Calculations on KCoO2 (P41212) with r2SCAN+U yield a ΔHf of -1.41 eV per atom.

With DFT (r2SCAN), we obtain for Sc4Ru3Cu4Zn7 (P4/mmm) a ΔHf of -0.28 eV per atom.

Calculations on PrNiTeO6 (C2) with DFT (r2SCAN) yield a ΔHf of -1.88 eV per atom.

Calculations on La2ThPt3Ge3 (Amm2) with DFT (r2SCAN) yield a ΔHf of -1.18 eV per atom.